When Ba1 Ca2 O1 P2 Sr1 [I4mm] is calculated with PBEsol, the hole effective mass mh* harmonically averaged over directions is 0.279 m₀, the shear modulus (VRH average) is 38.10 GPa, the VRH Young's modulus is 93.43 GPa, the stiffness matrix element C11 is 123.4 GPa and the stiffness matrix element C12 is 31.22 GPa.
When ordered GeSe0.75Te0.25 [Pm] (ε_[010] = +0.8%, uniaxial) is calculated with rev-vdW-DF2, the hole effective mass mh* harmonically averaged over directions is 0.346 m₀, the E(ε) − E(0) is 0.241 meV/atom and the uniaxial tensile stress (negative in compression) is 0.371 GPa.
When anticotunnite dilithium oxide is calculated with PBEsol (remark: doubtful), the hole effective mass mh* harmonically averaged over directions is 1.500 m₀.
We ran rev-vdW-DF2 on La2Y2O4I3Br [I4mm] (remark: doubtful) and found that its hole effective mass mh* harmonically averaged over directions is 0.698 m₀.
We ran HLE16 on Cd1 F6 K2 Zn1 [Fm-3m] (remark: doubtful) and found that its hole effective mass mh* harmonically averaged over directions is 1.359 m₀.
When TiSi4C5 [R3m] is calculated with PBEsol, the hole effective mass mh* harmonically averaged over directions is 0.899 m₀.
When Pt1 S6 Sn1 Zr1 [P-31c] is calculated with optB88-vdW, the hole effective mass mh* harmonically averaged over directions is 1.384 m₀.
When La1 Na2 Sb1 Se4 [P2/m] is calculated with WC, the hole effective mass mh* harmonically averaged over directions is 0.389 m₀.